Q: What does MACE-MPA-0+D3(BJ) (machine-learned potential) give for Sb$_{4}$Ta$_{2}$O$_{11}$ in P$\bar{1}$ (-1.5% biaxial strain in the (001) plane)?
A: The energy relative to the unstrained cell is 4.232 meV/atom and the mean in-plane stress, positive in tension is -3.219 GPa.